First-principles data

With r2SCAN+rVV10 with HSE06 band edges, we obtain for a Pt(111) [Fm3̄m] contact to CaSnO₃(0001) [R3̄] (remark: this method failed a lab check: a barrier's change between two metals on one substrate) an electron barrier of 2.77 eV and a hole barrier of 2.03 eV. With r2SCAN+rVV10 with HSE06 band edges, we obtain for a Zr₂Si(101) [I4/mcm] contact to SrAl₄O₇(110) [C2/c] (remark: this method failed a lab check: a barrier's change between two metals on one substrate) an electron barrier of 1.19 eV and a hole barrier of 4.40 eV. With r2SCAN+rVV10 with HSE06 band edges, we obtain for monolayer PtSe₂ on an Ir(111) electrode (remark: this method failed a lab check: a barrier's change between two contacts, against spectra) an electron barrier of 1.14 eV and a hole barrier of 0.597 eV. With r2SCAN with HSE06 band edges, we obtain for K on BAs(001) (remark: this method failed a lab check: a barrier's change between two contacts on one III–V crystal; this method failed a lab check: a barrier's change between two nitrides or other such compounds on Si or Ge) an electron barrier of 1.70 eV and a hole barrier of 0.0599 eV. Calculations on a Tl(0001) coating on zircon-structured ScPO₄(100) with r2SCAN+rVV10 with HSE06 band edges yield an electron barrier of 1.49 eV. Calculations on I4/mmm In(001) on P63mc GaN(10-10) with r2SCAN+rVV10 with HSE06 band edges (remark: this method failed a lab check: a barrier's change between two metals on one substrate) yield an electron barrier of 1.30 eV and a hole barrier of 1.90 eV. With r2SCAN+rVV10 with HSE06 band edges, we obtain for a Co₂FeAl(111) [Fm3̄m] contact to RbTmO₂(0001) [R3̄m] (remark: this method failed a lab check: a barrier's change between two metals on one substrate; 4f levels left out) an electron barrier of 4.32 eV and a hole barrier of 0.798 eV. Calculations on an AuSn(101̄1) [P6₃/mmc] contact to NaI(100) [Fm3̄m] with r2SCAN+rVV10 with HSE06 band edges (remark: this method failed a lab check: a barrier's change between two metals on one substrate) yield an electron barrier of 2.36 eV and a hole barrier of 2.11 eV. Calculations on a Nb₅Si₃(100) [I4/mcm] contact to KCl(100) [Fm3̄m] with r2SCAN+rVV10 with HSE06 band edges (remark: this method failed a lab check: a barrier's change between two metals on one substrate) yield an electron barrier of 1.96 eV and a hole barrier of 4.64 eV. With r2SCAN+rVV10 with HSE06 band edges, we obtain for P4/mbm V3B2(100) on P42/mnm MgSb2O6(001) (remark: this method failed a lab check: a barrier's change between two metals on one substrate) an electron barrier of 0.273 eV and a hole barrier of 3.00 eV. With r2SCAN+rVV10 with HSE06 band edges, we obtain for monolayer SnSe on an IrTe₂ electrode (remark: this method failed a lab check: a barrier's change between two contacts, against spectra) an electron barrier of 1.29 eV and a hole barrier of 0.255 eV. With r2SCAN+rVV10 with HSE06 band edges, we obtain for Cmcm ZrSi(010) on Fm-3m MgO(100) (remark: this method failed a lab check: a barrier's change between two metals on one substrate) an electron barrier of 3.66 eV and a hole barrier of 3.04 eV.